Computed values

MS1 run on Cd2MgTe3 (P3m1, No. 156), neutral missing Cd atom (site 4 of 4), 36-atom supercell, elemental reference states (remark: doubtful: it includes the strain energy of another functional's geometry) finished: formation energy = 2.94 eV